Computed values

According to rev-vdW-DF2, HCOOH* → HCO* + OH* on the Rh(111) surface with 1.9 (Cp) nm⁻² preadsorbed (slab area 1.57 × 10⁻¹⁴ cm² per cell) has a C-O bond length in the transition state (breaking bond) of 1.99 Å, an imaginary frequency of the transition state (magnitude, rigid slab) of 251 1/cm, a q_Bader(ads) at the TS of -0.65 e and a zero-point energy correction to the forward activation energy of -0.04 eV.

At the rev-vdW-DF2 level, HCHO* → CH2* + O* on Ru(0001) precovered with 1.3 dmpd nm⁻² (1.59 nm² cell, dmpd: 2,4-dimethylpentadienyl) shows a C-O bond length in the transition state (breaking bond) of 1.90 Å, an imaginary frequency of the transition state (magnitude, rigid slab) of 518 1/cm, a q_Bader(ads) at the TS of -0.89 e and a zero-point energy correction to the forward activation energy of -0.08 eV.